Computed values

| Formula | Case | Functional | Remark | Valence-band offset ΔEv (PtS₂ minus polar layer) [eV] | PtS₂ VBM vs. vacuum below the polar layer [eV] | CBM of PtS₂ relative to the CBM of the polar layer [eV] | Conduction band minimum of PtS₂ relative to the vacuum level below the polar layer [eV] |
|---|---|---|---|---|---|---|---|
| single PtS₂ sheet placed on a single polar sheet of CuGaP₂Se₆ | √3×√3-on-1×1 heterostructure, rotation angle θ = 30°, misfit strain in the polar layer, which is polarized away from the PtS₂ on its Cu-free side | rev-vdW-DF2 | not checked against measurements; the polarity is only the starting one, as the polar layer doesn't keep both | -0.919 | -5.972 | 0.065 | -4.336 |